Formula & System & Theory & Remark & Result \\
\hline
amorphous Si$_{3}$N$_{4}$ with 4.3×10¹⁴ cm⁻² NH$_{2}$ and 4.3×10¹⁴ cm⁻² NH & reaction N-H* + HfCl4 → N-HfCl3* + HCl at a full inhibitor layer of HCOOH (bound by HCOOH + NH2* → CHO2* + NH3; 4.3 per nm²), less one molecule per cell,, 1.16 nm² slab cell, gas phase at 10 Pa & transition-state theory on optB88-vdW//r²SCAN+rVV10 & not checked against measurements; its edge-sharing tetrahedra may be unusually reactive; one patch of a glass that a learned potential made; the slab has a lower form; with estimated vibrations & lg(r$_{net}$ / s⁻¹) per site, competing pathways excluded, T = 150 °C -5.8; lg(r$_{net}$ / s⁻¹) per site, competing pathways excluded, T = 250 °C -1.8; lg(r$_{net}$ / s⁻¹) per site, competing pathways excluded, T = 350 °C -0.6 \\
amorphous SiO$_{2}$ film surface with an areal OH density of 4.1/nm² & reaction O-H* + CoCp2 → O-Co(C5H5)* + CpH (CoCp2 = bis(cyclopentadienyl)cobalt) at a full inhibitor layer of (dimethylamino)trimethylsilane (bound by SiMe3(NMe2) + H* → SiC3H9* + C2H7N; 2.8 per nm²), less one molecule per cell,, 1.45 nm² slab cell, gas phase at 10 Pa & transition-state theory on r²SCAN+rVV10 & not checked against measurements; one patch of a glass that a learned potential made; the slab has a lower form; with estimated vibrations & lg(r$_{net}$ / s⁻¹) per site, competing pathways excluded, T = 150 °C -10.8; lg(r$_{net}$ / s⁻¹) per site, competing pathways excluded, T = 250 °C -9.0; lg(r$_{net}$ / s⁻¹) per site, competing pathways excluded, T = 350 °C -7.8 \\
pristine Ru(0001) & reaction [C2H3O2]* + HfCpCl3 → Cl* + [C2H3O2]Hf(C5H5)Cl2* (HfCpCl3 = trichloro(cyclopentadienyl)hafnium) at a full inhibitor layer of acetic acid (bound by AcOH → C2H3O2* + ½ H2; 7.6 per nm²), 1.57 nm² slab cell, gas phase at 10 Pa & transition-state theory on optB88-vdW//r²SCAN+rVV10 & not checked against measurements; a higher saddle may lie on the way; a product has no bond to the surface, and might desorb; with estimated vibrations & lg(r$_{net}$ / s⁻¹) per site, competing pathways excluded, T = 150 °C -25.3; lg(r$_{net}$ / s⁻¹) per site, competing pathways excluded, T = 250 °C -20.9; lg(r$_{net}$ / s⁻¹) per site, competing pathways excluded, T = 350 °C -17.9 \\
amorphous HfO$_{2}$ film surface with an areal OH density of 6.7/nm² & reaction O-H* + RuO4 → O-RuO3(OH)*, 1.19 nm² slab cell, gas phase at 10 Pa & transition-state theory on optB88-vdW//r²SCAN+rVV10 & r2SCAN+rVV10 missed its lab check on sticking probabilities; a structure isn't fully relaxed; one patch of a glass that a learned potential made; the product can fall back, so it assumes a further step that takes 1 s & lg(r$_{net}$ / s⁻¹) per site, competing pathways excluded, T = 150 °C -15.4; lg(r$_{net}$ / s⁻¹) per site, competing pathways excluded, T = 250 °C -15.1; lg(r$_{net}$ / s⁻¹) per site, competing pathways excluded, T = 350 °C -14.9; lg(r$_{net}$ / s⁻¹) per site, competing pathways excluded, T = 450 °C -14.7 \\